Computed values

An O atom (bonded to 3 In and 1 Zn; 3.31 Å from the defect) at an O vacancy (charge 0; the missing O was bonded to 1 In, 1 Ga and 1 Zn; nearest metals In at 1.6 Å, Ga at 1.7 Å, Zn at 1.8 Å, In at 3.7 Å and Zn at 4.0 Å) in amorphous InGaZnO4 of low density (4.75 g/cm³) was studied in LAK on r²SCAN geometries (remark: such values missed their lab check; a learned potential made the glass; the sign means little, as η is near 1), where its ¹⁷O quadrupole coupling constant (C_Q) equals 2.11 MHz.